Computed values

| compound | space group | system | functional | remark | result |
|---|---|---|---|---|---|
| reaction Ru(acac)2(CO)2* → Ru(acac)(CO)2* + acac* on Al-terminated RuAl(100) precovered with 1.9 acac per nm² | - | 1.61 nm² cell, acac: acetylacetonate | rev-vdW-DF2 | this method missed its lab check on clean surfaces' barriers; the barrier may be far too high, as the path may not begin at the reactant's lowest pose; the clean surface was searched harder than the layer; it binds differently on the clean surface | difference in gas-referenced transition-state energy between the covered and clean surfaces (covered − clean) 1.23 eV |
| aqueous cleavage of the Si-N bond of Si(NH2)(OH)2-N(SiH3)2 (a cluster model of silicon nitride) by the HO2⁻ anion with its O-O bond intact | - | associative pathway, 3 additional explicit waters, etchant concentration 1 mol/L | ωB97M-V/SMD//B3LYP-D4 | this method missed its lab check | Gibbs free energy change for forming the third intermediate (adduct) from the isolated reactants at 25 °C -2.2 kJ mol⁻¹; ΔG of adduct intermediate IM4 with respect to the separate reactants at 25 °C 38.4 kJ mol⁻¹; ΔG(TS5, Si-N breaking) at 25 °C relative to separated reactants 40.1 kJ mol⁻¹; relative free energy of the product complex (PC) at 25 °C, with the sum of the isolated reactants set to zero -31.4 kJ mol⁻¹ |
| SiO2 layer on the (001) surface of silicon | - | O atom (bonded to 2 Si at 1.64 Å with an angle of 145°; 5.0 Å from the defect's centre; 0.7 Å into the Si from the interface) at P on Si's site with added H (charge 0; 3.2 Å into the Si from the interface) in a stack | HSE06 | one small model of the interface | ground-state O partial charge from intrinsic atomic orbitals -0.89 e |
| GaAs | F-43m | chromium replacing gallium at the arsenic core of the Lomer edge dislocation, Burgers vector 1/2⟨110⟩, line along ⟨110⟩, glide plane (001), core structure: 5/7 ring, one defect per 16.0 Å of line | HSE06 on r2SCAN geometries | the same calculation in r2SCAN missed its lab check in Si; may be much too strong, as the cell's other dislocations add to the shear; the crystal between the cell's cores is strongly sheared | defect–dislocation interaction energy at defect charge q = 0, with attraction counted as positive 0.65 eV |
| the gas-phase protolysis SiBr2Cl2 + HCl → SiBrCl3 + HBr | - | - | ωB97M-V//ωB97X-D3(BJ) | this method missed its lab check on activation energies | enthalpy of activation at 298 K (singlet pathway, from separated reactants) 163.7 kJ mol⁻¹ |
| Si2H6* → 2 SiH3* step on the Si-terminated NbSi2(10-12) surface at a precoverage of 7.8 CH3O per nm² | - | surface cell area 1.53 nm² | rev-vdW-DF2 | this method missed its lab check on clean surfaces' barriers; the surface itself rearranges; the barrier may be too low, as DFT didn't follow the whole path | transition-state energy relative to the gas-phase reactant 2.67 eV |
| amorphous mixed oxide of indium, gallium and zinc in the atomic proportions 5:1:3 | - | Zn atom (bonded to 4 O; to 5 O without the defect; 2.60 Å from the defect) at interstitial H (charge +1; as a hydroxyl; nearest metals In at 2.5 Å, In at 2.6 Å, Zn at 2.6 Å, In at 2.7 Å and Zn at 2.7 Å) | r²SCAN | such values missed their lab check; a learned potential made the glass | ⁶⁷Zn C_Q 12.4 MHz; quadrupolar asymmetry parameter η_Q 0.61 |
| zincblende BN | - | boron-site manganese, charge +2, spin 1, about Td symmetry, nucleus: Mn with 4 N at 1.73 Å, part of the defect and with the most spin | r2SCAN on HSE06 geometries | - | spin density integrated over the atom's Voronoi cell 2.022 electrons |